When RbNaO (P4/nmm) (at 1.5 GPa) is calculated with HSE06@PBE, the calculated energy gap is 2.47 eV.

We ran r2SCAN+D3(BJ) on tetragonal ZnSe (P4/nmm) (+3% biaxial (001) strain at constant perpendicular cell length) and found that its calculated energy gap is 1.62 eV. In the lab, unstrained ZnSe (F-43m) shows a band gap of 2.67 eV (300 K, direct).

We ran DFT-LDA on LiAgCl2 (R-3m) and found that its elastic stiffness constant C13 is 43.55 GPa, its elastic stiffness constant C33 is 72.59 GPa and its elastic stiffness constant C44 is 18.91 GPa.

We ran AM05 on cubic MgCr4O8 (F-43m) (treated as non-magnetic) (remark: doubtful: it includes the strain energy of another functional's geometry) and found that its energy relative to the FM-initialized state is 252.6 meV per Cr atom.